Simulation summary

- TiPtAl2 [P4/mmm], on the lattice of TiNiAl2: PBEsol+DMFT largest local d moment surviving at long times in the paramagnet 0.087 Bohr magnetons, highest instantaneous on-site magnetic moment of the d electrons 1.625 Bohr magnetons, QP mass enhancement 1.102
- SrYAl4 [F-43m]: LDA ΔEf -0.40 eV per atom